Computed values

crystal & system & theory & Bader charge of the reacting H atom at the transition state [e] & Bader charge of the reacting Hf atom at the transition state [e] \\
\hline
α-cristobalite SiO2(101) with 4.9 single silanols per nm² & reaction O-H* + Hf(OMe)4 → O-Hf(OMe)3* + MeOH (first ligand exchange), 1.63 nm² cell & r2SCAN+rVV10 & 0.63 & 2.69 \\